Within harmonic transition-state theory on rev-vdW-DF2, the reaction MoO2(acac)2* + O* → MoO2(CH3C(O)CHC(CH2)O)(acac)* + OH* on Mo(111) (acac: acetylacetonate) (remark: this method missed its lab check on barriers) is found to have a 200 °C forward rate constant per site at unit coverages, log10(k/s⁻¹) of 6.2, a 300 °C forward rate constant per site at unit coverages, log10(k/s⁻¹) of 7.3, a 400 °C forward rate constant per site at unit coverages, log10(k/s⁻¹) of 8.1 and a log10 of the reverse reaction rate per site in s⁻¹ at unit coverages and 300 °C of 1.5.
Within harmonic transition-state theory on RPBE//rev-vdW-DF2, the O*-assisted conversion of Ru(acac)2* to Ru(CH3C(O)CHC(CH2)O)(acac)* + OH* on Ru(10-15) (acac: acetylacetonate) (remark: the barrier may be too low, as DFT didn't follow the whole path) is found to have a 200 °C forward rate constant per site at unit coverages, log10(k/s⁻¹) of -4.0, a 300 °C forward rate constant per site at unit coverages, log10(k/s⁻¹) of -1.2, a 400 °C forward rate constant per site at unit coverages, log10(k/s⁻¹) of 0.8 and a log10 of the reverse reaction rate per site in s⁻¹ at unit coverages and 300 °C of -3.1.
the reaction IrF2* + H* → IrF* + HF* on Ir(211) precovered with 3.7 N per nm² (in-plane cell area 1.09 nm²) was studied in harmonic transition-state theory on r2SCAN+rVV10//rev-vdW-DF2 (remark: the same calculation in rev-vdW-DF2 missed its lab check on clean surfaces' barriers; an adsorbed state may be short-lived), where its 200 °C forward rate constant per site at unit coverages, log10(k/s⁻¹) equals 9.0, its 300 °C forward rate constant per site at unit coverages, log10(k/s⁻¹) equals 9.7 and its 400 °C forward rate constant per site at unit coverages, log10(k/s⁻¹) equals 10.2.
Within harmonic transition-state theory on r2SCAN+rVV10//rev-vdW-DF2, the elementary step CH2CH* + O* → C2H2* + OH* on Rh(211) (remark: the same calculation in rev-vdW-DF2 missed its lab check on barriers; the slab's lower magnetic state isn't used) is found to have a 200 °C forward rate constant per site at unit coverages, log10(k/s⁻¹) of 1.9, a 300 °C forward rate constant per site at unit coverages, log10(k/s⁻¹) of 3.8, a 400 °C forward rate constant per site at unit coverages, log10(k/s⁻¹) of 5.1 and a log10 of the reverse reaction rate per site in s⁻¹ at unit coverages and 300 °C of -2.9.